| formula | space group | case | theory | remark | result |
|---|---|---|---|---|---|
| O_2Ge≡Si• center near the SiO$_{2}$/Ge(001) interface | - | 1.1 Å into the amorphous SiO2 from interface 2, total charge 0, reaction: Si• + HCl → Si-Cl + H | r²SCAN+rVV10 | one path at one site in one model; the products have a lower arrangement; not checked against measurements | reverse barrier 0.20 eV; reaction energy (final less initial state) 0.08 eV |
| amorphous organosilicate dielectric (SiCOH) averaging 0.33 methyl groups per silicon atom (simulated as Si$_{30}$C$_{10}$O$_{55}$H$_{30}$) | - | reaction Si-O + H2S → Si-SH + H-O of one molecule with one Si-O bond, single 1.62 Å bond picked for low TS energy, attacked Si 4-fold coordinated by O, leaving O 2-fold coordinated by Si, bond angle at that O 122° | transition-state theory on r²SCAN+rVV10 | not checked against measurements; the glass is a bond-switching model; no tunnelling or back reaction | log10 of the prefactor in s⁻¹ (including the zero-point term, 25 °C) 12.2; log10 of the rate constant in s⁻¹ (once the molecule is beside the bond, 400 °C) -0.4; log10 of the rate per bond in s⁻¹ (in equilibrium with the gas at 1 bar, 400 °C) -3.5; log10 of the prefactor in s⁻¹ (including the zero-point term, 400 °C) 11.5; log10 of the rate constant in s⁻¹ (once the molecule is beside the bond, 900 °C) 4.5; log10 of the rate per bond in s⁻¹ (in equilibrium with the gas at 1 bar, 900 °C) 0.5 |
| conversion of adsorbed CH$_{3}$CH$_{2}$I to adsorbed CH$_{2}$CH$_{2}$I plus adsorbed hydrogen on Ru(0001) covered beforehand by 1.3 DMBD per nm² | - | 1.59 nm² cell, dmbd: 2,3-dimethylbutadiene | RPBE//rev-vdW-DF2 | a reactant or product has no intact minimum; further bonds break past the saddle | activation barrier from the adsorbed reactant 0.20 eV |
| hydroxylated wurtzite ZnO(10$\bar{1}$0) bearing terminal OH, bridging OH and H$_{2}$O at 3.0, 3.0 and 3.0 per nm² respectively | - | C atom (in C5HF6O2; bonded to H and 2 C) of reacted hexafluoroacetylacetone (enol) (split into C5HF6O2 (on Zn) and H (on O)), adsorbed at an areal density of 0.75/nm² | PBEsol ΔSCF on r²SCAN+rVV10 geometries | not checked against measurements; other products may be lower | core-level C 1s binding-energy shift (relative to C bonded to H and 2 C in gaseous Hhfac) -2.29 eV |
| wurtzite GaN with P on 8.33% of the anion sites | - | stress-free, Ga48P4N44 cell | DFT (LDA) | not checked against measurements | electromechanical coupling kt² 1.4 % |
| wurtzite AlN | P6$_{3}$mc | $\mathrm{Ca_{Al}}$ defect, charge 0, spin 1/2, about Cs symmetry, nucleus: Al with 4 N at 1.86 to 1.94 Å, 1.94 Å from the atom with the most spin | r²SCAN on HSE06 geometries | - | quadrupole coupling eQVzz/h of ²⁷Al 8.43 MHz; net spin on the atom (in its Voronoi cell) -0.002 electrons |
| amorphous Ga-Zn-O with Ga:Zn = 2:1 | - | Ga atom (bonded to 4 O; 3.52 Å from the defect) at interstitial H (charge -1; as a hydroxyl; nearest metals Ga at 2.3 Å, Zn at 2.4 Å, Ga at 2.5 Å, Ga at 2.5 Å and Zn at 2.7 Å) | HSE06 on r²SCAN geometries | such values missed their lab check; a learned potential made the glass; metals trap two of the electrons; includes a lasting rearrangement of the glass | quadrupole coupling C_Q of ⁷¹Ga 13.3 MHz |
| hydroxylated (101) face of α-cristobalite SiO$_{2}$ with 4.9 OH nm⁻² present as single silanols | - | band of the torsion of SH bonded to Mo (one mode per cell) at the reacting site after the step O-MoCl4* + H2S → O-MoCl3(SH)* + HCl (earlier: MoCl5 binds at O-H and loses Cl as HCl), in-plane cell area of 1.6 nm² | r²SCAN+rVV10 | such values missed their lab check in r2SCAN+rVV10; the product may have lower forms | harmonic wavenumber 436 cm-1; harmonic wavenumber with D in place of H 314 cm-1 |
| reaction of Zr(CH$_{3}$O)$_{3}$Cl with CH$_{3}$OH to form Zr(CH$_{3}$O)$_{4}$ and HCl in the gas phase | - | - | r²SCAN-D4//ωB97X-D3(BJ) | the same calculation in ωB97M-V missed its lab check on transition metals' reaction enthalpies | reaction enthalpy at 298 K 38.5 kJ/mol |
| pristine GaAs(110) | - | surface As atom (bonded to 2 Ga and As; 1.0 Å above the adsorbate-free surface's top heavy atom) beside reacted N2O (split into N2 (with no bond to the surface) and O (on Ga)), adsorbed at an areal density of 0.74/nm² | r²SCAN ΔSCF on r²SCAN+rVV10 geometries | its lab check passed, but had no case like this; other products may be lower | core-level As 3d5/2 binding-energy shift (relative to the substrate's own line) -0.04 eV; initial-state part of the As 3d5/2 shift (relative to the substrate's own line) 0.12 eV; final-state (screening) part of the As 3d5/2 shift (relative to the substrate's own line) -0.16 eV |
| BAs:O (F-43m, N_O = 5.7×10²⁰ cm⁻³, 1.56% of As sites) | - | host at its undoped r2SCAN lattice constants, regularly spaced neutral dopants with local mm2 symmetry, without spin-orbit effects | DFT (r2SCAN) | not checked against measurements; another form is close in energy, and other methods may prefer it | band velocity relative to the undoped band's (corrected for the array's band folding, conduction band, at the level that one electron per dopant would reach) 0.91; spectral weight kept by the unfolded band (conduction band, at the level that one electron per dopant would reach) 74 %; share of the band on O (conduction band, at the level that one electron per dopant would reach) 0.6 %; share of the band on the replaced atom before doping (conduction band, at the level that one electron per dopant would reach) 0.9 % |
| (11$\bar{2}$0) facet of α-AlF$_{3}$ | - | reaction Al* + 3 F* + 3 H(Me2amd)(g) → Al vacancy + Al(Me2amd)3(g) + 3 HF(g) (Me2amd = N,N'-dimethylacetamidinate) at a top Al atom (originally bonded to 5 F), surface area of 1.39 nm² per cell | rev-vdW-DF2//r²SCAN+rVV10 | r2SCAN+rVV10 missed its lab check on which materials etch | overall reaction energy per atom removed 4.45 eV |
| N_O with added H near the a-Al$_{2}$O$_{3}$/a-InGa$_{3}$Zn$_{2}$O$_{8}$ interface | - | distance from interface 1 into the amorphous InGa$_{3}$Zn$_{2}$O$_{8}$: 2.5 Å | HISS | one site in one model; includes a wider rearrangement of the stack; not checked against measurements | binding energy (positive if bound) relative to a free H atom (charge 0 before and after) 4.63 eV; binding energy (positive if bound) relative to a free H atom (Fermi level at the CBM of amorphous InGa3Zn2O8) 3.11 eV |
| interstitial C near the interface of nitrided SiO2 on the polar faces of 4H-SiC | - | 1.2 Å into the amorphous SiO2 from interface 1, the Si face, (0001), of 4H-SiC against nitrided SiO2, bonded to 1 C + 1 H at charge +2, bonded to 1 C + 1 H + 2 Si at charge -2 | HISS | one site in one model; the defect moves or rebonds away from this site; not converged with the cell's size; the same calculation in HSE06 missed its lab check | effective correlation energy U (charge +1) 0.47 eV |
| low-density amorphous structure of InGaZnO$_{4}$ at 5.53 grams per cubic centimetre | - | O atom (of a hydroxyl; neighbours In at 2.18 Å (which has 5 O), In at 2.30 Å (5 O), In at 2.35 Å (6 O); H at 0.977 Å; 0.98 Å from the defect) at interstitial H (charge +1; as a hydroxyl; nearest metals In at 2.6 Å, In at 2.6 Å, In at 2.7 Å, Ga at 2.8 Å and Ga at 2.8 Å), broadened by 1 eV, energy scale aligned to the experimental peak of ZnO | LAK with a full core hole on r²SCAN geometries | such values missed their lab check; a learned potential made the glass; includes a lasting rearrangement of the glass | onset of the O K-edge absorption (where the cross-section reaches 0.25 Mb) 533.38 eV; centroid of the O K-edge absorption (over 528 to 548 eV) 539.23 eV; peak energy of the O K-edge absorption (1st of 3 peaks) 536.1 eV; peak energy of the O K-edge absorption (2nd of 3 peaks) 538.6 eV; peak energy of the O K-edge absorption (3rd of 3 peaks) 546.6 eV |
| EtSH adsorbed on bare amorphous HfO2 | - | coverage 0.84 per nm², reacted: split into C2H5S (on Hf) and H (on O), 1 S-H bond opened | HSE06-D3//r²SCAN+rVV10 | not checked against measurements; one small patch, and a learned potential made the glass; other products may be lower | reactive adsorption energy from the gas (negative if exothermic) -2.29 eV |
| decomposition of surface-bound CH$_{3}$CH$_{2}$I to surface-bound C$_{2}$H$_{5}$ and I on Mo(110) with 4.5 coadsorbed N(CH$_{3}$)$_{2}$ per nm² | - | in-plane cell area 1.12 nm² | r²SCAN+rVV10//rev-vdW-DF2 | the same calculation in rev-vdW-DF2 missed its lab check on clean surfaces' barriers; the layer rearranges into a higher form than its reference, and a lower one may exist; the barrier may be too low, as DFT didn't follow the whole path; the top lies below the separated reactants or products | reverse activation barrier from the separately adsorbed products 1.85 eV |
| amorphous In-Zn-O with In:Zn = 2:1 | - | O atom (neighbours Zn at 2.09 Å (which has 4 O), In at 2.10 Å (3 O), In at 2.17 Å (6 O), In at 2.27 Å (6 O); 3.16 Å from the defect) at an O vacancy holding one H (charge 0; as H on metal; the missing O was bonded to 3 In; nearest metals In at 1.8 Å, In at 2.3 Å, In at 2.3 Å, Zn at 3.1 Å and In at 3.5 Å) | HSE06 on r²SCAN geometries | not checked against measurements; a learned potential made the glass; it may ionize in a larger cell; this form is never the stable one in HSE06 | isotropic ¹⁷O hyperfine coupling -29.4 MHz; principal ¹⁷O hyperfine value (smallest in size) -21.0 MHz; principal ¹⁷O hyperfine value (middle in size) -21.2 MHz; principal ¹⁷O hyperfine value (largest in size) -46.1 MHz |
| sixfold-coordinated site on GaF$_{3}$(01$\bar{1}$2) | - | reaction Ga* + F* + Ga(NMe2)3(g) → Ga(NMe2)* + GaF(NMe2)2(g) at a top Ga atom (originally bonded to 6 F), surface area of 2.01 nm² per cell | ωB97M-V//r²SCAN+rVV10 | not checked against measurements; a state may be metastable | reaction energy of the ligand's uptake -0.55 eV |
| Au segregant at the N-terminated Mo(110)/TiN(111) coincidence interface | - | substituting on the most open Mo site, one solute atom per 0.98 nm², matched at 14:13 surface cells, rotated by 0.8°, TiN strained by 0.2% and -2.7% | DFT (r2SCAN) | not checked against measurements; an idealized interface, with no sites tried inside the TiN | segregation energy from a substitutional site in bulk Mo (negative if bound) -0.56 eV |
| V_O containing one H in amorphous In_4Ga_1Zn_1O_x | - | average over 3 sites with 4 In around the site | hybrid DFT (HSE06) | a learned potential made the glass; not checked against measurements | reaction energy per H of filling the vacancy from H2 gas (negative if favourable) (charge +2 when empty and +1 when filled, Fermi level at the conduction band minimum) 0.20 eV |
| hexagonal La$_{2}$O$_{3}$ | P$\bar{3}$m1 | ($\mathrm{O_{i}}$–$\mathrm{O_{i}}$) defect complex, charge -2, on the O site with 6 La at 2.73 Å, atom: O with 6 La at 2.50 to 2.62 Å and 8 O at 2.65 to 3.10 Å, part of the defect | PBEsol ΔSCF on r²SCAN geometries | such values missed their lab check | core-level O 1s binding-energy shift (relative to the mean over O's sites in the perfect crystal) -1.11 eV |
| As$_{2}$Se$_{3}$ in the amorphous state | - | reaction Se-Se + H2 → Se-H + H-Se of one molecule with one Se-Se bond, search over bonds of this kind, lowest result | r²SCAN+rVV10 | barely checked against measurements; a learned potential made the glass; probably about 0.2 eV too low, to judge by coupled cluster on molecules | transition-state energy (relative to the free gas and the empty glass) 1.32 eV |
| interstitial H near the interface of Al2SiO5 on GaN(0001) | - | 2.5 Å into the amorphous Al2SiO5 from interface 1, the Ga face, (0001), of GaN against Al2SiO5, bonded to 1 O at charge +1, bonded to 1 Al + 1 Si at charge -1 | TASK | one site in one model; includes a wider rearrangement of the stack; the same calculation in HSE06 missed its lab check | effective correlation energy U (charge 0) -4.31 eV |
| adsorbed SiHCl$_{3}$ on the Si-terminated (10$\bar{1}$2) surface of NbSi$_{2}$ at a preadsorbed Si coverage of 13.7 atoms nm⁻² | - | in-plane cell area 1.53 nm² | rev-vdW-DF2 | the layer has a lower arrangement that the search missed | longest Cl-Si bond length within the adsorbate 2.05 Å; Si-H bond length within the adsorbate 1.48 Å |
| gaseous YCl2(OMe) | - | name: dichloro(methoxo)yttrium | binary-encounter-Bethe (BEB) theory on G0W0 levels//ωB97X-D3(BJ) | not checked against measurements | total electron-impact ionization cross section at 12 eV 0.394 Å²; total electron-impact ionization cross section at 15 eV 2.76 Å²; total electron-impact ionization cross section at 20 eV 6.56 Å²; total electron-impact ionization cross section at 30 eV 11.5 Å²; total electron-impact ionization cross section at 50 eV 15.4 Å²; total electron-impact ionization cross section at 70 eV 16.2 Å² |
| TaN | P$\bar{6}$2m | Li diffusing interstitially | optB86b-vdW on r²SCAN geometries | not checked against measurements | migration barrier (along [001]) 1.00 eV; migration barrier (in all three dimensions) 2.17 eV |
| adsorbed SiH$_{3}$OC(CH$_{3}$)(CHC(CH$_{3}$)(O)) on Ir(100) | - | - | RPBE//rev-vdW-DF2 | the same calculation in rev-vdW-DF2 missed its lab check; a lower, chelated state may have been missed | adsorption energy (negative if bound) -0.05 eV; formation energy (against CH4(g), H2O(g), SiH4(g) and H2(g)) 6.16 eV |
| gas-phase dissociative ionization e⁻ + SbCl2(NHtBu) → SbCl(NHtBu) + Cl⁺ + 2 e⁻ | - | - | PBE0-D3(BJ)//ωB97X-D3(BJ) | not checked against measurements | thermochemical threshold energy at 0 K 16.47 eV |
| hydroxylated m-ZrO$_{2}$($\bar{1}$11) at a bridging OH coverage of 4.5 nm⁻² | - | N atom (in C4H12HfN2; bonded to 2 C and Hf, and to Zr of the surface) of the adsorbed product of the step O-H* + O-Hf(NMe2)3* → (O)2Hf(NMe2)2* + HNMe2 (earlier: Hf(NMe2)4 binds at O-H and loses NMe2 as HNMe2), adsorbed at an areal density of 0.75/nm² | HSE06 ΔSCF on r²SCAN+rVV10 geometries | its lab check passed, but had no case like this; the product may have lower forms | core-level N 1s binding energy (from the vacuum level of the adsorbate-free surface, calibrated to one measured line) 402.68 eV |
| 2H-MoS$_{2}$:Zr (P63/mmc, [Zr] = 7.7×10²⁰ cm⁻³, 4.17% of Mo sites) | - | layered bulk crystal, periodic neutral dopants, pristine r2SCAN+rVV10 cell, no SOC | HSE06 on r²SCAN+rVV10 geometries | not checked against measurements | calculated band gap of the undoped host 1.489 eV; calculated gap between the doped cell's filled and empty bands (at the sampled k-points) 0.333 eV |
| Si(111) capped by a monolayer of Cl, one on each topmost Si | - | etch step (*Si)2SiCl2 + F(g) → (*Si)SiCl2F + *Si• (F• breaking the Si-Si back bond; once the site has reacted with 1 Cl2), surface area of 1.15 nm² per cell | r²SCAN+rVV10 | not checked against measurements; an adsorbed atom starts beneath the surface; includes the strain of a crowded layer | reaction energy (from the separated reactants to the product, at the best site found) -5.04 eV |